According to rigid-ion Morse (force field), monoclinic SnSi2O6 (space group C2, #5) has a mean atomic volume of 14.8 Å^3/atom.
At the rev-vdW-DF2 level, tetragonal Zr2N (space group P42/mnm, #136) shows a mean atomic volume of 16.2 Å^3/atom.